{"compound": "the gas-phase ligand exchange InCp + AlCl3 → InCl + AlCpCl2", "method": "ωB97M-V on a saddle from the learned potential OrbMol-v2", "remark": "not checked against measurements; DFT didn't confirm this saddle", "relative electronic energy of the singlet TS for step 1 of 2 (separated reactants taken as zero) [kJ mol⁻¹]": -78.4}
{"compound": "bimolecular gas-phase exchange SiCl(CH₃)₃ + Zn(C₂H₅)₂ → SiCl(CH₂CH₃)(CH₃)₂ + Zn(C₂H₅)(CH₃)", "method": "r2SCAN-D4 on a saddle from the learned potential OrbMol-v2", "remark": "not checked against measurements; DFT didn't confirm this saddle", "singlet TS electronic energy with respect to the isolated reactants [kJ mol⁻¹]": 157.9}
{"compound": "oxidative addition CuCl(g) + H₂O(g) → CuH(OH)Cl(g)", "method": "ωB97M-V on a saddle from the learned potential OrbMol-v2", "remark": "not checked against measurements; DFT didn't confirm this saddle", "singlet TS electronic energy with respect to the isolated reactants [kJ mol⁻¹]": 134.3}